First-principles data

According to r²SCAN+rVV10, MgS2O7 (P-1, #2) has a net magnetization of 0.00 μ_B/atom.

According to r²SCAN, MgCdSn2P4 (I-42m, #121) has a net magnetization of 0.00 μ_B/atom.

According to r²SCAN, Mg2PtGa (F-43m, #216) has a net magnetization of 0.00 μ_B/atom.

According to r²SCAN+rVV10, Ca2CuZn2P3 (P63/mmc) has a net magnetization of 0.00 μ_B/atom.

At the LDA level, Sc2(SCN)4S (C2/m) shows a net magnetization of 0.00 μ_B/atom.

At the r²SCAN+rVV10 level, Rb2PbHgBr6 (Fm-3m) shows a net magnetization of 0.00 μ_B/atom.

At the r²SCAN level, Sm2Zr2O7 (Fd-3m, #227) (remark: 4f moments left out) shows a net magnetization of 0.00 μ_B/atom.

At the r²SCAN+rVV10 level, MgCdSi2As4 (P2221, #17) shows a net magnetization of 0.00 μ_B/atom.

At the r²SCAN level, Ti28Al16N17 (P3m1) shows a net magnetization of 0.00 μ_B/atom.

According to r²SCAN, NbS (R-3m) has a net magnetization of 0.00 μ_B/atom.

At the r²SCAN level, Ti2CoGa8 (P4/mmm) shows a net magnetization of 0.00 μ_B/atom.

According to optB86b-vdW, Ba4Sb5I2 (I4/mmm, #139) has a net magnetization of 0.00 μ_B/atom.